hexagonal BN, beryllium–beryllium defect pair (Be_{B}–Be_{B}), at the measured lattice, charge 0, spin 1, about C1 symmetry, nucleus: B with 3 N at 1.44 to 1.46 Å, 3.97 Å from the atom with the most spin; hybrid DFT (HSE06) (remark: in a test radical the isotropic part was over 25% off the all-electron value); principal ¹¹B hyperfine coupling constant of smallest magnitude: -6.67 MHz; boron-11 HFC principal value (second largest in magnitude): -11.0 MHz; largest-magnitude principal value of the ¹¹B hyperfine tensor: -12.2 MHz; core-polarization contribution to the ¹¹B isotropic hyperfine coupling constant: 1.19 MHz
wurtzite GaN (space group P63mc), B on Ga's site next to Sc on Ga's site, charge +1, spin 1/2, about Cs symmetry, nucleus: B with 3 N at 1.49 to 1.53 Å, part of the defect, 2.82 Å from the atom with the most spin; hybrid DFT (HSE06) (remark: in a test radical the isotropic part was over 25% off the all-electron value); principal ¹¹B hyperfine coupling constant of smallest magnitude: -0.89 MHz; boron-11 HFC principal value (second largest in magnitude): -0.95 MHz; largest-magnitude principal value of the ¹¹B hyperfine tensor: 1.04 MHz; core-polarization contribution to the ¹¹B isotropic hyperfine coupling constant: 0.74 MHz